AuCu3-type YIn₃, -0.5% biaxial strain in the (001) plane / DFT-PBEsol (remark: without LO-TO splitting) / highest phonon wavenumber at q = 0 (without LO–TO splitting) 169 1/cm